First-principles data

| crystal | case | method | remark | thermodynamic transition level ε(+2/+1) relative to the valence band maximum of amorphous In3GaZn2O8 [eV] |
|---|---|---|---|---|
| O interstitial near the amorphous HfO2/amorphous In3GaZn2O8 interface | in a-HfO2 1.0 Å from interface 1, nearest neighbours 2 Hf + 1 O + 1 Zn when q = +2, 1 Hf + 1 In + 1 Zn when q = -2 | TASK | one site in one model; one charge is only metastable; the glass itself may hold the carrier; includes a wider rearrangement of the stack; the defect moves or rebonds away from this site; not converged with the cell's size; the same calculation in HSE06 missed its lab check | -0.91 |